Q: What does HSE06 give for Zr4HfCN4 [#107] (remark: doubtful)?
A: The DOS within ~0.4 eV of E_F is 0.232 states/eV per atom.

Task: estimate the HISS result for Ba3Ge4(010) [#71] (film thickness 10.0 Å) (remark: doubtful: it includes the strain energy of another functional's geometry).
Answer: specific surface energy 0.75 J m⁻²

Q: What does r2SCAN give for Zn2Mg2SSeTe2 [#81]?
A: The electron effective mass m* is 0.18 m₀.

Task: estimate the PBEsol result for W5V4 [#12] (remark: without LO-TO splitting).
Answer: top zone-centre optical mode 302 cm⁻¹